DFT results

Formula	Functional	Remark	k$_{AF}$ (T = 300 K) [W m⁻¹ K⁻¹]	Thermal diffusivity D at T = 300 K [mm²/s]
amorphous Al63Si32B5 oxynitride with 33% N	r2SCAN+rVV10	a learned potential made the glass; this method failed its lab check; its conductivities tend to be low	1.30	0.576